First-principles data

[r2SCAN meta-GGA] WHf2MoS5Se3 (Pm) (remark: doubtful: it includes the strain energy of another functional's geometry): mixing energy relative to WMo3S5Se3 and WHf3S5Se3 in the Pm structure = 74.58 meV atom⁻¹